{"compound": "SnSi5C6", "space_group": "#8", "system": "Ge substitutional on Si (Ge_Si) (site 2 of 5), 1-in-15 replacement", "method": "DFT-PBEsol", "ΔE_sub [eV]": 1.1}
{"compound": "Pt2Ag", "space_group": "I4/mmm", "system": "Pd substituting for Pt, 1 in 18", "method": "DFT (r2SCAN)", "ΔE_sub [eV]": -0.1}
{"compound": "TaIr", "space_group": "Pmma", "system": "Mg substituting for Ir (site 1 of 2), 1 in 12", "method": "hybrid DFT (HSE06)", "ΔE_sub [eV]": 2.5}
{"compound": "wadsleyite (Mg2SiO4)", "space_group": "#74", "system": "In substitutional on Mg (In_Mg) (site 1 of 3), 1-in-8 replacement", "method": "DFT (LDA)", "remark": "doubtful: it includes the strain energy of another functional's geometry", "ΔE_sub [eV]": 6.0}
{"compound": "MoNb2Hf", "space_group": "#216", "system": "Ta substitutional on Hf (Ta_Hf), 1-in-8 replacement", "method": "r2SCAN+SOC", "remark": "doubtful: it includes the strain energy of another functional's geometry", "ΔE_sub [eV]": -0.4}
{"compound": "Ca2Br3Cl", "space_group": "Pm", "system": "Bi substituting for Ca (next to 5 Br and 1 Cl), 1 in 8", "method": "AM05", "remark": "doubtful: it includes the strain energy of another functional's geometry", "ΔE_sub [eV]": 5.6}
{"compound": "Ga2CdO4", "space_group": "#111", "system": "Si substitutional on Ga (Si_Ga), 1-in-8 replacement", "method": "DFT-PBEsol", "remark": "doubtful", "ΔE_sub [eV]": -2.3}
{"compound": "Pd7Sr3Si2", "space_group": "#12", "system": "Ga substitutional on Si (Ga_Si), 1-in-6 replacement", "method": "hybrid DFT (HSE06)", "remark": "doubtful: it includes the strain energy of another functional's geometry", "ΔE_sub [eV]": 0.2}
{"compound": "Ga7PAs2Sb4", "space_group": "#8", "system": "Si substitutional on As (Si_As) (site 2 of 2), 1-in-6 replacement", "method": "r2SCAN+SOC", "remark": "doubtful: it includes the strain energy of another functional's geometry", "ΔE_sub [eV]": 1.2}
{"compound": "Ca5In", "space_group": "P4/mmm", "system": "Pb substituting for In, 1 in 4", "method": "r2SCAN+rVV10", "remark": "doubtful", "ΔE_sub [eV]": -0.3}
{"compound": "ZnS", "space_group": "#156", "system": "C substitutional on S (C_S) (site 8 of 8), 1-in-24 replacement", "method": "DFT-PBEsol", "ΔE_sub [eV]": 6.1}
{"compound": "CdSb2O6", "space_group": "P-31m", "system": "As substituting for Sb, 1 in 6", "method": "DFT-PBEsol", "ΔE_sub [eV]": 0.7}
{"compound": "CrMnYSi2", "space_group": "#119", "system": "Cu substitutional on Mn (Cu_Mn), 1-in-5 replacement", "method": "DFT (r2SCAN)", "ΔE_sub [eV]": 0.5}
{"compound": "Ga2Ru2La", "space_group": "#139", "system": "Au substitutional on Ru (Au_Ru), 1-in-10 replacement", "method": "hybrid DFT (HSE06)", "ΔE_sub [eV]": -0.7}
{"compound": "beta-K2SO4-type Ba2SiO4", "system": "In substitutional on Si (In_Si), 1-in-4 replacement", "method": "DFT (r2SCAN)", "ΔE_sub [eV]": 8.4}
{"compound": "HfNi6Ge4", "space_group": "#187", "system": "Fe substitutional on Ni (Fe_Ni) (11-fold site), 1-in-18 replacement", "method": "r2SCAN+rVV10", "remark": "doubtful: a missing or small moment may come from starting with too little spin, or none", "ΔE_sub [eV]": 0.9}
{"compound": "SnZn8Cu4", "space_group": "#12", "system": "Cd substitutional on Zn (Cd_Zn) (14-fold site), 1-in-16 replacement", "method": "PET-MAD-S 1.6 (machine-learned potential)", "ΔE_sub [eV]": 0.3}
{"compound": "Hf3Te2", "space_group": "#139", "system": "Bi substitutional on Hf (Bi_Hf) (13-fold site), 1-in-15 replacement", "method": "DFT (r2SCAN)", "remark": "doubtful: it includes the strain energy of another functional's geometry", "ΔE_sub [eV]": 1.5}
{"compound": "HfZr2N", "space_group": "R-3m", "system": "F substituting for N, 1 in 7", "method": "SevenNet-0 (machine-learned potential)", "ΔE_sub [eV]": 0.4}
{"compound": "Ga7Hf", "space_group": "#225", "system": "Pb substitutional on Ga (Pb_Ga) (next to 12 Ga), 1-in-28 replacement", "method": "hybrid DFT (HSE06)", "remark": "doubtful: it includes the strain energy of another functional's geometry", "ΔE_sub [eV]": 0.8}
{"compound": "TlMgKSiTe4", "space_group": "#23", "system": "Ga substitutional on Mg (Ga_Mg), 1-in-4 replacement", "method": "DFT (r2SCAN)", "ΔE_sub [eV]": 1.9}
{"compound": "Hg3Tl2Se4", "space_group": "#15", "system": "As substitutional on Se (As_Se) (site 1 of 2), 1-in-16 replacement", "method": "DFT-PBEsol", "ΔE_sub [eV]": 1.3}
{"compound": "TiBaO3", "space_group": "#20", "system": "Sb substitutional on Ti (Sb_Ti) (site 2 of 2), 1-in-6 replacement", "method": "DFT (r2SCAN)", "remark": "doubtful", "ΔE_sub [eV]": 6.4}
{"compound": "SnSiGe2", "space_group": "Pmc21", "system": "Sb substituting for Sn (site 1 of 2), 1 in 8", "method": "DFT (r2SCAN)", "remark": "doubtful", "ΔE_sub [eV]": 0.6}
{"compound": "K2NbSnO6", "space_group": "Fm-3m", "system": "Bi substituting for Nb, 1 in 4", "method": "DFT (r2SCAN)", "ΔE_sub [eV]": 8.2}
{"compound": "GaCuMg4", "space_group": "#97", "system": "Cd substitutional on Mg (Cd_Mg), 1-in-16 replacement", "method": "DFT (r2SCAN)", "ΔE_sub [eV]": 0.1}
{"compound": "ordered Sn0.2Si0.8", "space_group": "#15", "system": "As substitutional on Si (As_Si) (site 2 of 4), 1-in-24 replacement", "method": "optB88-vdW", "remark": "doubtful: it includes the strain energy of another functional's geometry", "ΔE_sub [eV]": 0.2}
{"compound": "PdHf4", "space_group": "#139", "system": "Mo substitutional on Hf (Mo_Hf) (13-fold site), 1-in-20 replacement", "method": "DFT-PBEsol", "ΔE_sub [eV]": 1.1}
{"compound": "InPd", "space_group": "#221", "system": "Al substitutional on In (Al_In), 1-in-16 replacement", "method": "MACE-MPA-0 (machine-learned potential)", "ΔE_sub [eV]": -0.5}
{"compound": "Cd2MgTe3", "space_group": "#9", "system": "Pb substitutional on Cd (Pb_Cd) (site 2 of 2), 1-in-12 replacement", "method": "r2SCAN+rVV10+SOC", "remark": "doubtful: it includes the strain energy of another functional's geometry", "ΔE_sub [eV]": 1.0}
{"compound": "rock-salt ScSe", "system": "Ti substitutional on Sc (Ti_Sc), 1-in-16 replacement", "method": "PET-OMat-S (machine-learned potential)", "ΔE_sub [eV]": 1.4}
{"compound": "Ga7P3As4", "space_group": "#146", "system": "Se substitutional on As (Se_As) (site 2 of 2), 1-in-8 replacement", "method": "MACE-MPA-0 (machine-learned potential)", "ΔE_sub [eV]": -0.2}